When 2H graphite (C) is calculated with DFT-LDA, the min. optical phonon freq. at Γ (imag. as negative) is 46.54 cm^-1.
When Ca₂ZrTiO₆ (space group P4/mmm, No. 123) is calculated with r2SCAN meta-GGA, the min. optical phonon freq. at Γ (imag. as negative) is -200.3 cm^-1.
When Ni3Ag3Sn2 (space group P-4m2) is calculated with WC, the volume is 15 A^3/atom.
When Ga3V2As3 (space group R32) is calculated with PET-OMat-S (machine-learned potential) (remark: without LO-TO splitting), the maximum zone-center phonon frequency (no LO-TO splitting) is 264 cm^-1.